Computed values

compound & space group & case & experiment & theory & remark & result \\
\hline
Ga₆AlSb₇ & Imm2, No. 44 & at 3 GPa & - & LDA & - & CBM effective mass 0.12 m₀ \\
Al₃AsSb₂ & I4̄m2, No. 119 & - & - & PBEsol+D3(BJ) & - & calculated direct band gap 0.988 eV \\
Au3CuSn4 & P2/m & -3% uniaxial strain along [001] & - & PBEsol & - & density of states within about 0.2 eV of the Fermi energy 0.327 states/eV per atom; strain energy 3.027 meV per atom; uniaxial stress σ (positive in tension) -1.650 GPa \\
LaRh₂As₂ & P4/nmm, No. 129 & ε_biax = +1.5% in the (001) plane, all other strains zero & - & LDA & - & density of states within about 0.2 eV of the Fermi energy 0.758 states/eV per atom \\
RuFeTe₄ & P2/m, No. 10 & under uniaxial strain of -1% in the [010] direction & - & LDA & - & strain energy 1.159 meV per atom; uniaxial stress σ (positive in tension) -1.749 GPa \\
Hg₂AsCl & P3m1, No. 156 & lattice fixed to that of Cd₂AsCl & - & PBE+D3(BJ) & without LO-TO splitting & highest Γ-point phonon frequency 189 cm⁻¹ \\
elemental sulfur & P3₂21, No. 154 & under uniaxial strain of +3% in the [11̄00] direction & unstrained S (octahedral (orthorhombic), Fddd): density 2.07 g/cm³ (273 K) & PBE+D3(BJ) & - & cell parameter along the c axis 4.420 angstrom; density 2.245 g/cm^3; average nearest-neighbour interatomic distance 2.083 angstrom; shortest center-to-vertex distance in the S coordination polyhedron 2.083 angstrom; d_max from S to its first coordination shell 2.085 angstrom; average transverse strain -0.781 % \\
PbSnS2 & R-3m & - & - & PBEsol & without LO-TO splitting & highest Γ-point phonon frequency 227 cm⁻¹ \\
In₂GaAlSb₄ & Cm, No. 8 & - & - & PET-MAD-S 1.6 (machine-learned potential) & - & bulk modulus B 45 GPa \\
YFe₂B₂ & I4/mmm, No. 139 & biaxial ε∥ = -4.5%, (100) plane & - & PBE & - & atomic volume 11.4 Å³/atom \\
lanthanum lutetium oxide & R3̄c, No. 167 & at 8 GPa & - & PBEsol & - & CBM effective mass 0.68 m₀ \\
WMoSe₂Te₂ & P6̄m2, No. 187 & biaxial ε∥ = +1.2%, (0001) plane & - & LDA & - & CBM effective mass 0.64 m₀ \\